Sn2(BF4)F3 (space group Ima2) | r2SCAN+rVV10 | magnetic moment: 0.00 μB per atom